Compound & Symmetry & Case & Functional & Remark & Transition level above valence band (+2/+1) [eV] & Transition level above valence band (+1/-1) [eV] \\
\hline
polar orthorhombic hafnium oxide & Pca21 & Cu interstitial (Cu_{i}) & G0W0@r2SCAN + r2SCAN relaxation energies & a lower state may be missing; less sure for a partly filled d or f shell; the carriers may be the host's own; the host's gap may be too narrow; not converged with the cell's size; not checked against measurements & 2.17 & 4.92 \\